MoS4Se4Sn3 (P3m1) was studied in rev-vdW-DF2, where its theoretical energy band gap equals 0.00 eV.
Mg2AlSi2 (Immm) (+1.6% uniaxial strain along [010]) was studied in r2SCAN+D3(BJ), where its V/N equals 17.7 Å3/atom.
Ta5W2 (C2/m) ((001) biaxial strain, ε = -1%) was studied in DFT (PBEsol), where its mean density of states in a window of roughly ±0.2 eV centred on EF equals 0.900 states/eV per atom, its energy difference ΔE with respect to the unstrained lattice equals 3.792 meV atom⁻¹ and its average in-plane stress (tensile positive) equals -3.755 GPa.
Within DFT (r2SCAN), gamma-CuTi (P4/nmm) (shear strain of +1.5% between the [110] and [001] directions) is found to have a mean NN distance of 2.560 Å, a minimum distance from Ti to its nearest neighbors of 2.603 Å and a longest Ti–neighbour distance in the first coordination sphere of 3.147 Å.